DFT results

* tetragonal CdIn2Po4 (I-4): r2SCAN+rVV10 net magnetic moment 0.0 μB/atom
* orthorhombic VMoB2 (Amm2): anisotropic Eliashberg theory in r2SCAN superconducting temperature by anisotropic Eliashberg theory in r2SCAN, with any correction for spin-orbit coupling 1.4 K
* tetragonal LiCuAl2S4 (I-4): r²SCAN volume 19 Å³/atom
* KCuTiSe3 (P21/m): Boltzmann equation in the hybrid HSE06 share of the lattice thermal conductivity that is tunnelling between modes at 300 K by the Boltzmann equation in HSE06 12.34 %, ratio of the best direction's lattice thermal conductivity to the worst's at 300 K by the Boltzmann equation in HSE06 4.39, lattice thermal conductivity in its worst direction at 300 K by the Boltzmann equation in HSE06 0.61 W/(m K), mean width of the phonons, as a share of their frequency, at 300 K by the Boltzmann equation in HSE06 3.96 %, mean lattice thermal conductivity in HSE06 at 300 K 1.7 W/(m K)
* pyroxene CaCoGe2O6: r2SCAN+U density 4.72 g/cm³, energy above competing phases -1 meV/atom
* tetragonal Ba4In2Te2Se5 (P4/mbm): r²SCAN density 5.50 g/cm³, energy above competing phases 0 meV/atom, cohesive energy 4.03 eV/atom
* (132)-oriented tetragonal AgCuAl2S4 surface (I-4): r²SCAN surface energy 0.7 J/m2
* orthorhombic HfTe5 (Cmcm): r2SCAN+rVV10 density 6.72 g/cm³, energy above competing phases -13 meV/atom, cohesive energy 3.70 eV/atom, states at Fermi level 0.04 per eV per atom; vs experimental value: density 6.806 g/cm³ (298 K, pycnometry)
* trigonal Ca4Bi2O9 (P-3c1): r2SCAN+rVV10 volume 14 Å³/atom
* tetragonal GaSnBi (I4mm): r2SCAN+rVV10, from the Fermi surface mean plasma frequency 9.00 eV
* Cs2GeTe3O12 (R-3m): r²SCAN net magnetic moment 0.0 μB/atom
* (110)-oriented monoclinic Ag2GeSeS2 surface (Cc): r²SCAN surface energy 0.3 J/m2
* orthorhombic CoPt3O6 (Cmmm), temperature: 300, mass of: Co, mass: 100.0: Boltzmann equation in PET-OMat, on a structure that the potential relaxed and DFT didn't, with Co's mass set to 100 (remark: without scattering by spins) lattice thermal conductivity along b at 300 K by the Boltzmann equation in a learned potential, with one element's mass changed 22.32 W/(m K), lattice thermal conductivity along c at 300 K by the Boltzmann equation in a learned potential, with one element's mass changed 41.49 W/(m K)
* orthorhombic MgV2O5 (Cmcm): r²SCAN bulk modulus 111 GPa
* triclinic Sn(PO4)(OH) (P-1): G0W0 with the Bethe-Salpeter equation (from r2SCAN) computed optical gap by G0W0 and the Bethe-Salpeter equation 6.04 eV, energy of the lowest direct exciton by G0W0 and the Bethe-Salpeter equation 6.04 eV, computed binding energy of the exciton that the optical gap counts 0.76 eV
* monoclinic Rb3SiS3 (C2/m): HSE06 computed least direct gap 3.81 eV, computed band gap with spin-orbit coupling 3.57 eV, density 2.91 g/cm³, energy above competing phases -5 meV/atom
* ZnAl2SnP4 (I-42m), temperature: 300, grain: 20, mass of: Al, mass: 114.8: Boltzmann equation in r2SCAN, with Al's mass set to 114.8 mean lattice thermal conductivity at 300 K by the Boltzmann equation in r2SCAN, with one element's mass changed 54.76 W/(m K), lattice thermal conductivity in its best direction at 300 K by the Boltzmann equation in r2SCAN, with one element's mass changed 56.02 W/(m K), lattice thermal conductivity in its worst direction at 300 K by the Boltzmann equation in r2SCAN, with one element's mass changed 52.25 W/(m K), ratio of the best direction's lattice thermal conductivity to the worst's at 300 K by the Boltzmann equation in r2SCAN, with one element's mass changed 1.07, mean lattice thermal conductivity with one isotope of each element at 300 K by the Boltzmann equation in r2SCAN, with one element's mass changed 60.34 W/(m K), mean width of the phonons, as a share of their frequency, at 300 K by the Boltzmann equation in r2SCAN, with one element's mass changed 0.24 %
* RbSc3Se4 (P63/mmc), (0001) surface: r²SCAN surface energy 0.4 J/m2
* rock-salt PbSe: HSE06, on the structure from r2SCAN+rVV10, of the electrons alone, at long wavelengths birefringence in HSE06 0.000, refractive index in HSE06 4.075; vs experimental value: refractive index 4.74 (at 10420 nm)
* orthorhombic BaGaGe2As3 (Pnma): r2SCAN+rVV10 formation energy -0.5 eV/atom
* rhombohedral Bi3SbSe6 (R3m): HSE06 computed least direct gap 0.68 eV
* chalcopyrite CuBS2, temperature: 600, carriers: electrons, doping: 19: r²SCAN longitudinal modulus, as AMSET was given it 216 GPa
* cubic GaAl3As4 (P-43m): HSEsol static dielectric constant 11
* monoclinic In2Te2Se (Cc): HSE06 birefringence at 248 nm on HSE06's bands 0.327, refractive index at 248 nm on HSE06's bands 2.73
* Cu2CdSiSe4 (Pmn21): r2SCAN+rVV10 net magnetic moment 0.0 μB/atom
* hexagonal Sr4PdCu3 (P-6m2): r²SCAN phonon-limited resistivity at 300 K along the best direction 13.43 μΩ cm, ratio of the highest to the lowest resistivity by direction 1.06, phonon-limited resistivity at 77 K by Ziman's formula in r2SCAN 2.72 μΩ cm, rise of the phonon-limited resistivity with temperature at 300 K in r2SCAN 0.347 % per K, Drude lifetime of the electrons at 300 K in r2SCAN 26.5 fs, plasma energy in r2SCAN 3.68 eV
* orthorhombic Nd2MgO4 (Pnma): r²SCAN shear modulus 50 GPa, Young's modulus 125 GPa
* KZn2(BO3)Cl2 (R32): r2SCAN, on the structure from r2SCAN electronic permittivity in r2SCAN 2.40
* (110)-oriented chalcopyrite AgInS2 surface: r²SCAN surface energy 0.5 J/m2
* cubic Cu4HfSe4 (P-43m), temperature: 600, bands: hse06, carriers: electrons, doping: 19: strained cells' levels (r2SCAN, without spin-orbit coupling) electrons' deformation potential 4.6 eV
* SnGe4Te4Se (R3m): r2SCAN's bands fitted to HSE06's (with spin-orbit coupling) band gap of the bands used, in HSE06 with spin-orbit coupling 0.61 eV
* 2H-SnS2 (P-3m1): a model fitted to full electron-phonon transport (PBEsol, on bands fitted to HSE06's) best power factor with electrons, as a mean over directions, by a model fitted to full matrix elements 12 μW/(cm K²)